adsorbed CHOH on Ru(0001) with preadsorbed O at 3.9 atoms/nm², slab area 1.02 × 10⁻¹⁴ cm² per cell by rev-vdW-DF2 (remark: this method missed its lab check on clean surfaces) → formation energy (against CH4(g), H2O(g) and H2(g)) 1.12 eV
Si-Cl bond scission by NH$_{3}$ in the halogen-etched Si model cluster Si(SiH$_{3}$)$_{3}$-Cl in water, 3 additional explicit water molecules, 1 M etchant, associative mechanism by DLPNO-CCSD(T)/CBS//B3LYP-D4 plus ωB97M-V/SMD solvation (remark: this method missed its lab check; no saddle was found, so a constrained structure stands in for it) → Gibbs energy of the second transition state relative to the separated reactants (Si-Cl breaks, 25 °C) 54.7 kJ/mol
amorphous indium zinc oxide (In:Zn = 2:1 in atomic ratio) with interstitial oxygen, peroxide dumbbell when relaxed at charge 0, O–Zn 2.08 Å and O–In 2.18/2.44 Å at one end, O–In 2.26/2.27 Å at the other, ε$_{F}$ at CBM, vs. ½O$_{2}$ by HISS (remark: a learned potential made the glass; not checked against measurements, and a related check on crystals missed; one site in one model; includes a lasting rearrangement of the glass) → formation energy (charge -2) -1.31 eV
diamond cubic Si in Fd-3m, Pt on Si's site, charge -1, spin 1/2, about C1 symmetry, nucleus: Si with 4 Si at 2.35 to 2.38 Å, 3.76 Å from the atom with the most spin by PBEsol on HSE06 geometries (remark: not the lowest state that a search found; the ground state is unsure) → net spin on the atom (in its Voronoi cell) 0.022 electrons
a-SiO$_{2}$ with a surface OH coverage of 4.1 per nm², reaction Ru(tmm)(CO)3 → Ru(tmm)(CO)2* + CO (Ru(tmm)(CO)3 = tricarbonyl(trimethylenemethane)ruthenium) at a full inhibitor layer of butanoic acid (bound by nPrCOOH + OH* → C4H7O2* + H2O; 3.4 per nm²), 1.45 nm² of surface per supercell by HSE06-D3(BJ)//r2SCAN+rVV10 (remark: not checked against measurements; an unconfirmed saddle; one patch of a glass that a learned potential made; the slab has a lower form) → transition-state energy (relative to the separated reactants) 1.42 eV, activation barrier (from the adsorbed state) 2.10 eV, shift of the transition-state energy by the inhibitor (inhibited less uninhibited surface, each at its best site) 0.47 eV
WOF$_{3}$ in P2$_{1}$2$_{1}$2$_{1}$ by RPBE//rev-vdW-DF2 (remark: not checked against measurements; open d shells are described poorly without a U) → formation energy (from solid W and O₂ gas and F₂ gas) -2.30 eV per atom
otherwise clean Si(001)-2×1, with one P atom just under the site, reaction GeH3* → GeH2* + H* (decomposition of an adsorbed fragment; the group's H moves to a surface Si atom that is three or more bonds from its site, and its Ge atom bonds to a surface Si atom that is two bonds from its site) at the two atoms of one dimer (Si-GeH3 and Si-H), 2.36 nm² cell by r2SCAN+rVV10 (remark: a bare dimer is flat rather than buckled in some state; its electronic state is in doubt) → zero-point correction to the activation barrier -0.10 eV
AlCpCl2 adsorbed on Al-terminated Al3Ti(110) by rev-vdW-DF2 (remark: this method missed its lab check on binding energies) → harmonic free energy of adsorption at 10 Pa (200 °C) -0.83 eV, harmonic free energy of adsorption at 10 Pa (300 °C) -0.55 eV, harmonic free energy of adsorption at 10 Pa (400 °C) -0.28 eV
the reaction N(CH3)2* → CH3NCH2* + H* on Sc/Si-terminated ScSi(010) (axes c < a < b) by harmonic transition-state theory on optB88-vdW//rev-vdW-DF2 (remark: the same calculation in rev-vdW-DF2 missed its lab check on barriers) → log10 of the forward rate constant in s⁻¹ (200 °C) 4.0, log10 of the forward rate constant in s⁻¹ (300 °C) 5.5, log10 of the forward rate constant in s⁻¹ (400 °C) 6.6
polar orthorhombic (Pca21) HfO2 with Al on 18.8% of the cation sites and compensating vacancies on 4.69% of the O sites, stress-free, one quasi-random Hf26Al6O61 cell by LDA (remark: not checked against measurements; the polar phase is strongly distorted) → mean optical permittivity 4.82
the 180° domain wall on (010) in polar orthorhombic (Pca21) Hf0.5Zr0.5O2, with the tetragonal pattern kept and the polar layers shifted by half a cell, cations ordered in planes that alternate along c, at -1% biaxial strain across the polar axis by r2SCAN+rVV10 → mean bond length of Hf (inside a domain) 2.135 Å, mean bond length of Zr (inside a domain) 2.150 Å, mean bond length of Hf (at the wall) 2.169 Å, mean bond length of Zr (at the wall) 2.184 Å, mean bond length of Hf (at the moving wall's transition state) 2.218 Å, mean bond length of Zr (at the moving wall's transition state) 2.226 Å
gas-phase ion-pair formation e⁻ + GeMe2Cl2 → GeMe2Cl⁺ + Cl⁻ + e⁻ by B2GP-PLYP-D3(BJ)//ωB97X-D3(BJ) (remark: not checked against measurements) → thermochemical threshold energy at 0 K 7.64 eV
hydrogenated amorphous silicon carbonitride (SiCN:H) with 39% H (modelled as Si36N22C28H54), reaction Si-H + H2 → Si-H + H2 of one molecule with one Si-H bond, at one 1.49 Å bond picked for a low transition state, with the attacked Si bonded to 1 H, 2 N and 1 C, and the leaving H to 1 Si by transition-state theory on r2SCAN+rVV10 (remark: not checked against measurements; the glass is a bond-switching model; other bonds change too; rough, as the saddle's unstable mode wasn't resolved; no tunnelling or back reaction) → log10 of the prefactor in s⁻¹ (including the zero-point term, 25 °C) 10.5, log10 of the rate constant in s⁻¹ (once the molecule is beside the bond, 400 °C) -8.0, log10 of the rate per bond in s⁻¹ (in equilibrium with the gas at 1 bar, 400 °C) -10.3, log10 of the prefactor in s⁻¹ (including the zero-point term, 400 °C) 10.3, log10 of the rate constant in s⁻¹ (once the molecule is beside the bond, 900 °C) -0.3, log10 of the rate per bond in s⁻¹ (in equilibrium with the gas at 1 bar, 900 °C) -2.6
substitutional Sb on the Si site at the coherent C54 TiSi$_{2}$(001)/O-terminated α-quartz SiO$_{2}$(0001) interface, substituting for Si 3.4 Å from the interface plane, one solute atom per 0.59 nm², matched at 1:1 surface cells, rotated by 0.1°, SiO2 strained by -2.9% and -3.4%, with a the shortest axis and c the longest by r2SCAN (remark: not checked against measurements; an idealized interface, with no sites tried inside the SiO2) → segregation energy from a substitutional site in bulk TiSi2 (negative if bound) -0.09 eV
InGaZnO$_{4}$ in a low-density amorphous state at 5.24 g/cm³, H atom (neighbours Zn at 1.79 Å (which has 3 O), In at 1.86 Å (5 O); nearest O at 2.60 and 2.64 Å) at interstitial H (charge -1; as H on metal; nearest metals Zn at 1.8 Å, In at 1.9 Å, In at 2.8 Å, Ga at 2.8 Å and In at 3.1 Å) by LAK on r2SCAN geometries (remark: such values missed their lab check, which had only other elements; a learned potential made the glass; usually not the lowest form at this charge) → quadrupole coupling C_Q of ²H 0.055 MHz, field-gradient asymmetry η 0.17
W in Im-3m, B trapped at a vacancy by r2SCAN (remark: not checked against measurements) → log10 of the vacancies per host atom needed to trap half of the B (100 °C) -40.8, log10 of the vacancies per host atom needed to trap half of the B (400 °C) -23.1, log10 of the vacancies per host atom needed to trap half of the B (800 °C) -14.9
SiH3N(CH3)2 adsorbed on Co/Si-terminated CoSi(100) precovered with 1.3 iPr-amd per nm², 1.56 nm² cell, iPr-amd: N,N'-diisopropylacetamidinate by rev-vdW-DF2 (remark: this method missed its lab check on clean surfaces; it may split as it lands) → adsorption energy (negative if bound) -1.21 eV
lithium- and hafnium-codoped wurtzite GaN, with 8.33% and 16.7% of cation sites occupied, respectively, zero stress, one Ga$_{36}$Hf$_{8}$Li$_{4}$N$_{48}$ special quasirandom structure (SQS) by LDA (remark: not checked against measurements) → static permittivity perpendicular to c (at fixed strain) 10.71, static permittivity along c (at fixed strain) 12.76
tetragonal (P42/nmc) HfO2 with Si on 6.25% of the cation sites, clamped to the polar phase's (001) plane at -2% biaxial strain, in its own lowest orientation, one quasi-random Hf30Si2O64 cell by PBEsol (remark: not checked against measurements; the tetragonal cell is distorted, and is tetragonal only on average) → shortest edge of the pseudocubic cell 4.888 Å, middle edge of the pseudocubic cell 5.159 Å, longest edge of the pseudocubic cell 5.233 Å
PhSH adsorbed on bare RuO2(110), undissociated, 0.85 molecules/nm² by r2SCAN+rVV10 (remark: the slab's magnetism is unchecked; the slab's magnetism is probably much exaggerated; at best metastable, as a reacted form is lower in r2SCAN+rVV10) → deformation energy of the surface 0.15 eV, deformation energy of the adsorbate 0.07 eV, interaction energy of the deformed adsorbate and surface -2.50 eV, nonlocal dispersion term of the adsorption energy -0.66 eV
gaseous BH2(OSiMe3)⁺, doublet, cation of: (trimethylsiloxy)borane by ωB97X-D3(BJ) → B-H distance (center to ligand) 1.192 Å, B-O distance 1.368 Å, H-B-H angle 125 degrees, smallest H-B-O angle 117 degrees, largest H-B-O angle 118 degrees
gaseous GaCl3(NMe3), name: trichloro(trimethylamine)gallium by ωB97M-V without VV10//ωB97X-D3(BJ) (remark: not checked against measurements) → mean static electronic polarizability 16.9 Å³
Al(CH$_{3}$)$_{2}$ adspecies on the Al termination of RuAl(100) by r2SCAN+rVV10//rev-vdW-DF2 (remark: the same calculation in rev-vdW-DF2 missed its lab check) → formation energy (against Al(s), CH4(g) and H2(g)) 0.88 eV
amorphous form of Ga$_{2}$O$_{3}$, O atom (bonded to 3 Ga at 1.87 to 1.92 Å), undefected host, quenched structure no. 4 by r2SCAN with semicore states (remark: such values missed their lab check; a learned potential made the glass) → quadrupole coupling C_Q of ¹⁷O 5.19 MHz